Simulation summary

[detailed balance with unit sticking on rev-vdW-DF2] RhCl(CO)2/Rh(111) adsorption system (remark: this method missed its lab check on binding energies): base-10 logarithm of the desorption rate constant in s⁻¹ at 200 °C = -19.3, base-10 logarithm of the desorption rate constant in s⁻¹ at 300 °C = -12.8, base-10 logarithm of the desorption rate constant in s⁻¹ at 400 °C = -8.3
[detailed balance with unit sticking on r2SCAN+rVV10//rev-vdW-DF2] CH2CHCHCH2/Ir(111) adsorption system (remark: the same calculation in rev-vdW-DF2 missed its lab check on binding energies): base-10 logarithm of the desorption rate constant in s⁻¹ at 200 °C = -10.7, base-10 logarithm of the desorption rate constant in s⁻¹ at 300 °C = -5.6, base-10 logarithm of the desorption rate constant in s⁻¹ at 400 °C = -2.0
[detailed balance with unit sticking on RPBE//rev-vdW-DF2] atomic F adsorbed on Si-terminated hexagonal MoSi2(10-11) (remark: the same calculation in rev-vdW-DF2 missed its lab check on binding energies): base-10 logarithm of the desorption rate constant in s⁻¹ at 200 °C = -34.5, base-10 logarithm of the desorption rate constant in s⁻¹ at 300 °C = -25.9, base-10 logarithm of the desorption rate constant in s⁻¹ at 400 °C = -19.9
[detailed balance with unit sticking on optB88-vdW//rev-vdW-DF2] CH3NH2 adsorbed on Si-terminated C54-TiSi2(111) (remark: the same calculation in rev-vdW-DF2 missed its lab check on binding energies): base-10 logarithm of the desorption rate constant in s⁻¹ at 200 °C = 8.7, base-10 logarithm of the desorption rate constant in s⁻¹ at 300 °C = 10.0, base-10 logarithm of the desorption rate constant in s⁻¹ at 400 °C = 11.0
[detailed balance with unit sticking on r2SCAN+rVV10//rev-vdW-DF2] Ti(CH3)2Cp2 adsorbed on Si-terminated TiSi(210) (axes b < c < a) (remark: the same calculation in rev-vdW-DF2 missed its lab check on binding energies): base-10 logarithm of the desorption rate constant in s⁻¹ at 200 °C = 6.3, base-10 logarithm of the desorption rate constant in s⁻¹ at 300 °C = 8.2, base-10 logarithm of the desorption rate constant in s⁻¹ at 400 °C = 9.6
[detailed balance with unit sticking on rev-vdW-DF2] HN(CH3)2 adsorbed on Si-terminated HfSi(210) (axes b < c < a) (remark: this method missed its lab check on binding energies): base-10 logarithm of the desorption rate constant in s⁻¹ at 200 °C = 1.4, base-10 logarithm of the desorption rate constant in s⁻¹ at 300 °C = 4.0, base-10 logarithm of the desorption rate constant in s⁻¹ at 400 °C = 5.8
[detailed balance with unit sticking on RPBE//rev-vdW-DF2] AlCl3/Mo(110) adsorption system (remark: the same calculation in rev-vdW-DF2 missed its lab check on binding energies; some starts fell apart, so it may be short-lived): base-10 logarithm of the desorption rate constant in s⁻¹ at 200 °C = 3.1, base-10 logarithm of the desorption rate constant in s⁻¹ at 300 °C = 5.3, base-10 logarithm of the desorption rate constant in s⁻¹ at 400 °C = 6.9
[detailed balance with unit sticking on rev-vdW-DF2] adsorbed CH3CHCHC(CH3)O on Al-terminated θ-CuAl2(001) (remark: this method missed its lab check on binding energies): base-10 logarithm of the desorption rate constant in s⁻¹ at 200 °C = -5.7, base-10 logarithm of the desorption rate constant in s⁻¹ at 300 °C = -1.4, base-10 logarithm of the desorption rate constant in s⁻¹ at 400 °C = 1.6
[detailed balance with unit sticking on rev-vdW-DF2] CH3C(O)CHCCH2/ScSi(010) (Sc/Si-terminated, axis convention c < a < b) (remark: this method missed its lab check on binding energies; the program warned about an electronic state): base-10 logarithm of the desorption rate constant in s⁻¹ at 200 °C = -19.9, base-10 logarithm of the desorption rate constant in s⁻¹ at 300 °C = -13.1, base-10 logarithm of the desorption rate constant in s⁻¹ at 400 °C = -8.3
[detailed balance with unit sticking on optB88-vdW//rev-vdW-DF2] 1,3-cyclohexadiene molecule adsorbed on the (10-15) surface of ruthenium, chd: 1,3-cyclohexadiene (remark: the same calculation in rev-vdW-DF2 missed its lab check on binding energies): base-10 logarithm of the desorption rate constant in s⁻¹ at 200 °C = -13.6, base-10 logarithm of the desorption rate constant in s⁻¹ at 300 °C = -8.1, base-10 logarithm of the desorption rate constant in s⁻¹ at 400 °C = -4.4
[detailed balance with unit sticking on r2SCAN+rVV10//rev-vdW-DF2] HCHO adsorbed on the Al/Co-terminated CoAl(110) surface (remark: the same calculation in rev-vdW-DF2 missed its lab check on binding energies; the slab's lower magnetic state isn't used): base-10 logarithm of the desorption rate constant in s⁻¹ at 200 °C = -4.4, base-10 logarithm of the desorption rate constant in s⁻¹ at 300 °C = -0.6, base-10 logarithm of the desorption rate constant in s⁻¹ at 400 °C = 2.1
[detailed balance with unit sticking on optB88-vdW//rev-vdW-DF2] CH3Br on Si-terminated NbSi2(10-12) (remark: the same calculation in rev-vdW-DF2 missed its lab check on binding energies): base-10 logarithm of the desorption rate constant in s⁻¹ at 200 °C = 10.2, base-10 logarithm of the desorption rate constant in s⁻¹ at 300 °C = 11.0, base-10 logarithm of the desorption rate constant in s⁻¹ at 400 °C = 11.5